Calculated properties

Compound, Theory, Remark, Result
a single Mg adatom on Ir(100), transition-state theory on r2SCAN+rVV10, this method missed its lab check on barriers, hopping rate per path in the easiest direction at 25 °C 35 s⁻¹; hopping rate per path in the easiest direction at 100 °C 6200 s⁻¹; hopping rate per path in the easiest direction at 250 °C 2.2e+06 s⁻¹; hopping rate per path in the easiest direction at 400 °C 5.8e+07 s⁻¹
W monomer on Cu(111) with a quarter of the first-layer atoms replaced by Pd, transition-state theory on r2SCAN+rVV10, "not checked against measurements; the added element's arrangement is assumed; only a scale, as the barrier is under 3 kT", hopping rate per path in the easiest direction at 400 °C 1e+11 s⁻¹